Calculated properties

When the point defect Ba_Zr in monoclinic ZrO2 [P2_1/c, no. 14] (charge -1, spin 1/2, about C1 symmetry, nucleus: Zr with 7 O at 1.99 to 2.36 Å, 2.29 Å from the atom with the most spin) is calculated with DD-PBE0 on HSE06 geometries (remark: this charge is never the stable one; the isotropic part is numerically unsure by about 3 MHz; the isotropic part lacks core polarization), the isotropic component of the ⁹¹Zr hyperfine tensor is 12.1 MHz.
When an S atom (bonded to H and C, and to Pt of the surface) of intact adsorbed EtSH on bare Pt(111) slab (coverage 0.94 × 10¹⁴ cm⁻²) is calculated with RPBE ΔSCF on r2SCAN+rVV10 geometries (remark: not checked against measurements), the core-level S 2p3/2 binding-energy shift (relative to S bonded to H and C in gaseous EtSH, after adding the adsorbate-free surface's work function) is -0.14 eV.
We ran rev-vdW-DF2//r2SCAN+rVV10 on the reaction O-GaCl2* + H2O → O-GaCl(OH)* + HCl (co-reactant's ligand exchange; following O-H* + GaCl3 → O-GaCl2* + HCl; the grafted Ga is bonded to one O and one OH of the surface) on hydroxylated wurtzite ZnO(0001), OH_br density = 5.6 nm⁻² (br = bridging) (surface cell area 1.08 nm²) (remark: not checked against measurements; the polar slab has an unscreened field; the reference surface relaxed to a lower form) and found that its binding energy before reaction (negative if bound) is -1.07 eV, its energy of the separated products relative to the separated reactants is 1.88 eV and its energy of the separated products relative to the separated reactants, at the best site found is 0.51 eV.
When an In atom (bonded to 6 O at 2.15 to 2.48 Å) in amorphous In-Zn oxide (In:Zn = 1:2) (defect-free, quenched sample 5) is calculated with HSE06 on r2SCAN geometries (remark: such values missed their lab check, which had only other elements; a learned potential made the glass), the C_Q(¹¹⁵In) is 266 MHz.
We ran HSE06 on interstitial H near the interfaces of Hf0.5Zr0.5O2 on an interfacial SiO2 layer on Si(001) (0.7 Å inside amorphous SiO2 from interface 1 between SiO2 and the upper (001) surface of Si, coordinated by 2 Si (q = +1) or 1 Si (q = -1)) (remark: one site in one model; its depth differs with its charge) and found that its total spin magnetic moment (q = +1) is 0.00 μ_B, its shortest bond length of the H atom, to Si, charge state +1 is 1.576 Å and its q_IAO(H), charge state +1 is -0.17 e.
When the point defect As_i in galena (PbS) is calculated with HSE06, the nearest-neighbour As–S distance, charge state +1 is 2.48 Å and the nearest-neighbour As–S distance, charge state -1 is 2.19 Å.
When an O atom (neighbours Ga at 1.85 Å (which has 4 O), Ga at 1.87 Å (4 O), Ga at 1.93 Å (4 O)) in a-Ga2O3 (undefected host, quenched structure no. 6, broadening width 1 eV, energies corrected to reproduce the experimental peak in ZnO) is calculated with r2SCAN with half a core hole (remark: not checked against measurements; a learned potential made the glass), the maximum cross-section σ_max of the 1st of 3 O K-edge absorption peaks is 0.92 Mb, the oxygen K-edge photoabsorption cross section at peak 2 of 3 is 1.46 Mb and the O K-edge absorption cross section at the 3rd of 3 peaks is 0.64 Mb.
When interstitial H near the interfaces of HfO2 on an interfacial SiO2 layer on Si(110) (1.8 Å into the amorphous SiO2 from interface 1, the upper (110) face of Si against SiO2, bonded to 1 O at charge +1, bonded to 1 Hf + 1 Si at charge -1, Fermi level at the VBM of Si, against H2 molecules) is calculated with HSE06 (remark: one site in one model; the H stays a proton, with its electrons on the stack's own atoms; not checked against measurements), the formation energy for a defect charge of 0 is 1.50 eV.
We ran r2SCAN on an O atom (bonded to 4 Zn at 1.92 to 2.11 Å) in amorphous indium-zinc oxide (1:5 In:Zn) (defect-free quenched configuration #5) (remark: such values missed their lab check; a learned potential made the glass) and found that its ¹⁷O NMR quadrupolar coupling parameter C_Q is -2.35 MHz and its electric-field-gradient (EFG) asymmetry η is 0.43.
When an ordered alloy with Ca substituting for 1 of 16 Cu atoms in Cu [Fm-3m, no. 225] (neutral Cu15Ca cell with Im-3m symmetry, [110] tension, lateral contraction and shears free to relax) is calculated with r2SCAN, the spacing of the Cu-Cu neighbours stretched most by the load at 6.1% strain in tension is 2.698 Å, the spacing of the Cu-Cu neighbours stretched most by the load at 7.5% strain in tension is 2.748 Å and the spacing of the Cu-Cu neighbours stretched most by the load at 10% strain in tension is 2.843 Å.
We ran r2SCAN on an In atom (bonded to 5 O; 3.45 Å from the defect) at an O vacancy (charge +2; the missing O was bonded to 1 In and 2 Zn; nearest metals Zn at 2.2 Å, In at 2.2 Å, Zn at 2.2 Å, Zn at 2.5 Å and Zn at 2.8 Å) in amorphous indium-zinc oxide (1:3 In:Zn) (remark: not checked against measurements; a learned potential made the glass; without the cell's charged background, about 0.2 eV higher per unit of positive charge; with the core hole its sign may differ) and found that its initial-state In 1s binding energy relative to the average for indium in the defect-free film is 0.18 eV and its In 1s binding energy shift without final-state effects, relative to the same atom in the absence of the defect is 0.04 eV.
When the reaction Ru(C2H5)Cp(CO)2* → Ru(CH3CH)Cp(CO)2* + H* on Ru(0001) precovered with 7.5 CO per nm² (1.59 nm² cell) is calculated with harmonic transition-state theory on rev-vdW-DF2 (remark: this method missed its lab check on clean surfaces' barriers; may be too fast, as any rise to the separated fragments isn't counted), the base-10 logarithm of the forward reaction rate constant in s⁻¹ at 200 °C is 10.7, the base-10 logarithm of the forward reaction rate constant in s⁻¹ at 300 °C is 11.1, the base-10 logarithm of the forward reaction rate constant in s⁻¹ at 400 °C is 11.4 and the log₁₀ of the reaction probability per gas-surface collision at 300 °C, without blocking by the layer is 0.0.
We ran ωB97M-V/SMD//B3LYP-D4 on the aqueous cleavage of the Ga-O bond of Ga(OH)2(H2O)-OGa(OH)2(H2O) (a cluster model of Ga2O3) by two HF (3 further explicit waters, etchant at 1 mol/L, its parts already together, a path on which the metal first binds the new group) (remark: this method missed its lab check; includes the metal's uptake of water; the metal may hold too few waters; forms with a further bridge, which can be much lower, were left out) and found that its electronic energy of the product complex relative to the isolated reactants is -150.1 kJ mol⁻¹.
When the O atom (of those within 4 Å) whose 1s level changes most at an O vacancy (charge 0) in amorphous InGaZnO4 (cooled at 3 K/ps) is calculated with HSE06 ΔSCF on r2SCAN geometries (remark: not checked against measurements; a learned potential made the glass; some sites may ionize in a larger cell; some sites include a lasting rearrangement of the glass), the average O 1s chemical shift from the mean oxygen binding energy in the defect-free film (31 sites) is -0.07 eV, the O 1s core-level binding energy shift relative to the O average in the defect-free film (minimum over 31 sites) is -0.81 eV, the ΔBE(O 1s) relative to the O mean in the defect-free film (max of 31 sites) is 1.01 eV, the dispersion (1 s.d.) of oxygen 1s core-level shifts among 31 sites is 0.46 eV and the O 1s XPS binding energy shift from the oxygen average of the defect-free film, mean of the 5 sites coordinated to 1 In and 2 Ga is 0.09 eV.
When the B_C-F_i complex in 4H-SiC (4H polytype, charge state +1, point group Cs) is calculated with RPBE at r2SCAN's lattice, the d(B–F) at the defect is 1.448 Å.
We ran HISS on vacant N site near the boundary between Al2SiO5 and GaN(0001) (1.5 Å deep in GaN from interface 1, the Ga-polar (0001) face of GaN in contact with Al2SiO5, 4-fold Ga coordinated) (remark: one site in one model; the defect moves or rebonds away from this site; the same calculation in HSE06 missed its lab check) and found that its U_eff = E(q+1) + E(q−1) − 2E(q) at q = 0 is -0.71 eV.